Calculations on MnSnAl (P4_2/mmc) with HSE06 (remark: doubtful) yield a shear modulus (Hill average) of 31.34 GPa, a Young's modulus (Hill average) of 77.23 GPa, an elastic constant C11 of 99.94 GPa, an elastic constant C12 of 5.66 GPa, an elastic constant C13 of 32.27 GPa and an elastic constant C33 of 94.88 GPa. Calculations on CsCl-type RuSi (Pm-3m) with PET-OMAD-S (machine-learned potential) yield a shear modulus (Hill average) of 113.6 GPa, a Young's modulus (Hill average) of 295.8 GPa, an elastic constant C11 of 455.3 GPa, an elastic constant C12 of 146.8 GPa, an elastic constant C44 of 92.35 GPa and a Poisson's ratio (Hill average) of 0.302. Calculations on PdO2 (R-3m) with MACE-MPA-0+D3(BJ) (machine-learned potential) yield a shear modulus (Hill average) of 38.51 GPa, a Young's modulus (Hill average) of 97.77 GPa, an elastic constant C11 of 240.2 GPa, an elastic constant C12 of 89.70 GPa, an elastic constant C13 of 20.79 GPa and an elastic constant C33 of 60.66 GPa. Calculations on La2FeNiO6 (R-3) with r2SCAN (remark: doubtful) yield a shear modulus (Hill average) of 69.18 GPa, a Young's modulus (Hill average) of 184.1 GPa, an elastic constant C11 of 277.0 GPa, an elastic constant C12 of 150.9 GPa, an elastic constant C13 of 118.7 GPa and an elastic constant C33 of 300.6 GPa. With PET-OMat-S (machine-learned potential), we obtain for CsLiI2 (Immm) a shear modulus (Hill average) of 4.71 GPa, a Young's modulus (Hill average) of 12.29 GPa, a Poisson's ratio (Hill average) of 0.304, a longitudinal speed of sound in a polycrystal of 2.131 km/s, a transverse speed of sound in a polycrystal of 1.130 km/s and an elastic Debye temperature of 106.3 K. With PET-OMat-S (machine-learned potential), we obtain for Cu2CdGeSeS3 (P1) a shear modulus (Hill average) of 25.96 GPa, a Young's modulus (Hill average) of 68.57 GPa, a highest zone-centre vibration of the computed cell of 324.8 cm⁻¹, an energy of mixing from Cu2CdGeSe4 and Cu2CdGeS4 in the I-4 structure of 3.598 meV/atom, a Poisson's ratio (Hill average) of 0.321 and a longitudinal speed of sound in a polycrystal of 4.541 km/s. With PET-MAD-S 1.6 (machine-learned potential), we obtain for CaCd2ZnTe4 (R3m) (remark: doubtful: the cell is unstable against strain in DFT) a shear modulus (Hill average) of 7.73 GPa, a Young's modulus (Hill average) of 21.63 GPa, an elastic constant C11 of 51.41 GPa, an elastic constant C12 of 26.78 GPa, an elastic constant C13 of 25.41 GPa and an elastic constant C33 of 64.16 GPa. With PET-MAD-S 1.6 (machine-learned potential), we obtain for Al2S2Se (I4_1md) a shear modulus (Hill average) of 22.53 GPa, a Young's modulus (Hill average) of 54.62 GPa, an elastic constant C11 of 78.57 GPa, an elastic constant C12 of 12.46 GPa, an elastic constant C13 of 13.36 GPa and an elastic constant C33 of 53.46 GPa. Calculations on HfVGa (P4/nmm) with PET-OMat-S (machine-learned potential) yield a shear modulus (Hill average) of 45.09 GPa, a Young's modulus (Hill average) of 121.8 GPa, an elastic constant C11 of 153.5 GPa, an elastic constant C12 of 144.0 GPa, an elastic constant C13 of 93.69 GPa and an elastic constant C33 of 258.7 GPa. With PET-OMat-S (machine-learned potential), we obtain for half-Heusler ZrRuTe a shear modulus (Hill average) of 68.71 GPa, a Young's modulus (Hill average) of 172.8 GPa, an elastic constant C11 of 211.3 GPa, an elastic constant C12 of 72.24 GPa, an elastic constant C44 of 68.17 GPa and a Poisson's ratio (Hill average) of 0.257. With r2SCAN, we obtain for RbVOBrCl3 (P1) a shear modulus (Hill average) of 5.13 GPa, a Young's modulus (Hill average) of 13.16 GPa, a highest zone-centre vibration of the computed cell of 1056 cm⁻¹, an energy of mixing from RbVOBr4 and RbVOCl4 in the C2 structure of 3.556 meV/atom, a Poisson's ratio (Hill average) of 0.283 and a longitudinal speed of sound in a polycrystal of 2.380 km/s. With MACE-MPA-0 (machine-learned potential), we obtain for Ag2Ni3As (R-3m) a shear modulus (Hill average) of 45.08 GPa, a Young's modulus (Hill average) of 120.2 GPa, an elastic constant C11 of 166.3 GPa, an elastic constant C12 of 88.36 GPa, an elastic constant C13 of 87.71 GPa and an elastic constant C33 of 231.2 GPa. Calculations on Ba2Ga (I4/mcm) with PET-MAD-S 1.6 (machine-learned potential) yield a shear modulus (Hill average) of 10.43 GPa, a Young's modulus (Hill average) of 26.08 GPa, an elastic constant C11 of 31.87 GPa, an elastic constant C12 of 13.56 GPa, an elastic constant C13 of 7.76 GPa and an elastic constant C33 of 34.81 GPa. Calculations on Pb4CdTe5 (I4/mmm) with PBEsol yield a shear modulus (Hill average) of 25.24 GPa, a Young's modulus (Hill average) of 63.80 GPa, an elastic constant C11 of 77.00 GPa, an elastic constant C12 of 47.03 GPa and an elastic constant C13 of 9.16 GPa. With PET-OMAD-S (machine-learned potential), we obtain for TiNbGe (Pmmn) a shear modulus (Hill average) of 55.51 GPa, a Young's modulus (Hill average) of 147.2 GPa, a Poisson's ratio (Hill average) of 0.326, a longitudinal speed of sound in a polycrystal of 5.492 km/s, a transverse speed of sound in a polycrystal of 2.788 km/s and an elastic Debye temperature of 365.1 K. With rVV10, we obtain for SiGeS4 (P21) a shear modulus (Hill average) of 9.59 GPa, a Young's modulus (Hill average) of 24.69 GPa, a highest zone-centre vibration of the computed cell of 535.1 cm⁻¹, an energy of mixing from SiS2 and GeS2 in the P21/c structure of 0.306 meV/atom and a Poisson's ratio (Hill average) of 0.287. With PET-OMAD-S (machine-learned potential), we obtain for RhCuAl6 (Fm-3m) a shear modulus (Hill average) of 29.34 GPa, a Young's modulus (Hill average) of 81.68 GPa, an elastic constant C11 of 183.3 GPa, an elastic constant C12 of 97.51 GPa, an elastic constant C44 of 22.64 GPa and a Poisson's ratio (Hill average) of 0.392. With MACE-MPA-0 (machine-learned potential), we obtain for LiAgSO4 (I-4) a shear modulus (Hill average) of 10.43 GPa, a Young's modulus (Hill average) of 28.80 GPa, an elastic constant C11 of 55.52 GPa, an elastic constant C12 of 31.41 GPa, an elastic constant C13 of 34.78 GPa and an elastic constant C33 of 48.73 GPa. Calculations on BaSrTa4O12 (P2/m) with MACE-MPA-0 (machine-learned potential) yield a shear modulus (Hill average) of 63.03 GPa, a Young's modulus (Hill average) of 162.7 GPa, a highest zone-centre vibration of the computed cell of 821.4 cm⁻¹, a Poisson's ratio (Hill average) of 0.290, a longitudinal speed of sound in a polycrystal of 5.330 km/s and a transverse speed of sound in a polycrystal of 2.897 km/s. Calculations on Zr4AlGa (I422) with PET-OMAD-S (machine-learned potential) yield a shear modulus (Hill average) of 40.51 GPa, a Young's modulus (Hill average) of 106.0 GPa, an elastic constant C11 of 137.3 GPa, an elastic constant C12 of 58.06 GPa, an elastic constant C13 of 79.48 GPa and an elastic constant C33 of 123.5 GPa. With SevenNet-l3i5+D3(BJ) (machine-learned potential), we obtain for RbScZnBr3Cl3 (P1) a shear modulus (Hill average) of 5.79 GPa, a Young's modulus (Hill average) of 15.58 GPa, a highest zone-centre vibration of the computed cell of 294.6 cm⁻¹, an energy of mixing from RbScZnBr6 and RbScZnCl6 in the P312 structure of -1.193 meV/atom, a Poisson's ratio (Hill average) of 0.346 and a longitudinal speed of sound in a polycrystal of 2.739 km/s. With SevenNet-0 (machine-learned potential), we obtain for Bi6WO12 (R-3) a shear modulus (Hill average) of 28.04 GPa, a Young's modulus (Hill average) of 74.33 GPa, an elastic constant C11 of 101.0 GPa, an elastic constant C12 of 50.23 GPa, an elastic constant C13 of 44.36 GPa and an elastic constant C33 of 172.2 GPa. With PBEsol, we obtain for WGaS4 (C2/m) a shear modulus (Hill average) of 39.53 GPa, a Young's modulus (Hill average) of 98.28 GPa, a Poisson's ratio (Hill average) of 0.243, a longitudinal speed of sound in a polycrystal of 4.480 km/s, a transverse speed of sound in a polycrystal of 2.609 km/s and an elastic Debye temperature of 327.6 K. Calculations on Ba2SeF2 (I4/mmm) with PET-MAD-S 1.6+D3(BJ) (machine-learned potential) yield a shear modulus (Hill average) of 23.79 GPa, a Young's modulus (Hill average) of 61.15 GPa, an elastic constant C11 of 100.0 GPa, an elastic constant C12 of 13.95 GPa, an elastic constant C13 of 26.65 GPa and an elastic constant C33 of 92.05 GPa.